Computed values

AgAlS2 (P3m1), -0.5% biaxial strain in the (10-10) plane / SCAN+rVV10 / strain energy 0.602 meV per atom / mean in-plane stress (negative in compression) -0.982 GPa
chalcopyrite copper gallium telluride, +1.5% [001] uniaxial strain / PBEsol / strain energy 0.896 meV per atom / uniaxial stress σ (positive in tension) 0.726 GPa
ε-bismuth(III) oxide (#56), +1.5% (100) biaxial strain / LDA / strain energy 2.151 meV per atom / mean in-plane stress (negative in compression) 1.338 GPa
rock-salt strontium oxide (#225), uniaxial [110] strain of +1%, laterally clamped / r2SCAN / strain energy 0.780 meV per atom / uniaxial stress σ (positive in tension) 1.688 GPa
antifluorite magnesium silicide, +2% (111) biaxial strain / r2SCAN / strain energy 7.123 meV per atom / mean in-plane stress (negative in compression) 2.603 GPa
C40 tungsten disilicide, +0.5% [11̄00] uniaxial strain / MACE-MPA-0 (machine-learned potential) / strain energy 0.484 meV per atom / uniaxial stress σ (positive in tension) 2.341 GPa
rhombohedral NaZnSeH (#166), -1.5% (112̄0) biaxial strain / r2SCAN+SOC / strain energy 1.803 meV per atom / mean in-plane stress (negative in compression) -1.073 GPa
hexagonal BaCdOSe (#186), +1.5% (0001) biaxial strain / LDA / strain energy 3.485 meV per atom / mean in-plane stress (negative in compression) 1.567 GPa